clean anatase (101) face of TiO2, reaction H2O → OH* + H* (dissociative adsorption), 1.16 nm² supercell | r²SCAN+rVV10 | d(H–O) of the new bond in the product 0.97 angstrom | d(O–Ti) of the new bond in the product 1.84 angstrom